- ErFeIr (space group Imma), (101) surface: r2SCAN adsorption energy of O by r2SCAN -1.94 eV, adsorption energy of N by r2SCAN -0.89 eV, adsorption energy of N less that of O by r2SCAN 1.046 eV